Simulation summary

Crystal; Symmetry; Case; Theory; Remark; Result
ordered AgInSe₁.₅Te₀.₅; #5; P(Te) defect, 1 out of 4; HSE06; doubtful: it includes the strain energy of another functional's geometry; substitution energy E_sub 1.75 eV
Ba1 Ge1 Pd1 Si2; #107; -; PBEsol; -; DOS near E_F (about ±0.4 eV) 0.340 states/eV per atom
Ba3 Fe1 O9 Sn2; #164; neutral Oᵢ defect, 30-site supercell; HSE03; -; net spin magnetic moment per cell 8 μ_B
Br6 Cr1 Li1 Rb2; #164; -; r2SCAN+rVV10; -; formation energy -1.80 eV atom⁻¹
Ag2 Ca3 Ge4(010) slab; #12; 6.5 Å slab; BEEF-vdW; -; electron work function 3.93 eV
PdAg3; P63/mmc; neutral Ag-on-Pd antisite, 24-atom cell, Pd-rich; LDA; doubtful: it includes the strain energy of another functional's geometry; defect formation enthalpy ΔH_f -0.03 eV
Sc2Co3Pt; R-3m; neutral Sc vacancy, 24-atom cell; PBEsol; -; "mean outward relaxation of the nearest neighbours around the defect -0.041 Å; maximum host-atom displacement 0.415 Å"
yttrium iodide; -; neutral Vac(I) defect (2-fold site) in a sheet, 32-site supercell; HSE06; doubtful; electron affinity (EA) 3.50 eV
Cd3Zn2SeTe4; Imm2; -; r²SCAN; -; average volume per atom 31.2 Å3/atom
In3 Mg2(0001) slab; #166; 12.2 Å slab; r2SCAN+rVV10; -; surface energy 0.72 J/m2
C1 Hf2 Sb1(112̄0) slab; #194; 8.4 Å slab; HSE06; -; computed VBM–CBM gap 0.00 eV
Au1 Ti1 Zr2; #123; -; PET-OMAD-S (machine-learned potential); -; average volume per atom 19.4 Å3/atom
Cu1 Ga2 Mn1 Rh2 Ti2; #115; neutral Mn(Rh) defect (8-fold site), 32-site supercell; HSE12; -; DOS near E_F (about ±0.4 eV) 0.228 states/eV per atom
Pd1 Y3(100) slab; #62; 3.5 Å slab; r²SCAN; doubtful: it includes the strain energy of another functional's geometry; surface energy 1.19 J/m2
Ag2Sb2SeS5; Cm; -; PBEsol; -; "DOS near E_F (about ±0.4 eV) 0.397 states/eV per atom; excess enthalpy over a mechanical mixture of C2/m AgSbSe₃ and C2/m AgSbS₃ 6.302 meV atom⁻¹"
CuIn2PSe2; I-4m2; Cd substituting for Cu, 1 in 5; N12; -; computed occupied-unoccupied gap 0.000 eV